HSE06 hybrid DFT run on germanium-I, complex formed by an In substitutional and a N substitutional, at the measured lattice, charge -1, spin 1/2, about C3v symmetry, nucleus: Ge with 4 Ge at 2.45 to 2.48 Å, 4.21 Å from the atom with the most spin, mean of 6 alike (remark: the cell is far too small for this state; sensitive to the k-mesh; rough, as it's sensitive to the k-mesh; the isotropic part lacks core polarization) finished: isotropic ⁷³Ge hyperfine coupling a = -22.4 MHz, axial ⁷³Ge hyperfine coupling b (A∥ = a + 2b) = -0.62 MHz
DD-PBE0 on HSE06 geometries run on zinc-blende SiGe, Co-on-Si substitution, an ordered alloy, charge 0, spin 1/2, about C3v symmetry, nucleus: Ge with 1 Co at 2.35 Å and 3 Si at 2.40 Å, 2.35 Å from the atom with the most spin (remark: may be spin-contaminated; the isotropic part lacks core polarization) finished: isotropic ⁷³Ge hyperfine coupling a = -36.0 MHz, axial ⁷³Ge hyperfine coupling b (A∥ = a + 2b) = -3.82 MHz
HSE06 hybrid DFT run on rutile germanium(IV) oxide, complex formed by a Ga-on-Ge substitution and a Si-on-Ge substitution, charge +1, spin 1, about Cs symmetry, nucleus: Ge with 6 O at 1.82 to 1.98 Å, 1.98 Å from the atom with the most spin (remark: the isotropic part lacks core polarization) finished: isotropic ⁷³Ge hyperfine coupling a = 3.62 MHz, axial ⁷³Ge hyperfine coupling b (A∥ = a + 2b) = 0.13 MHz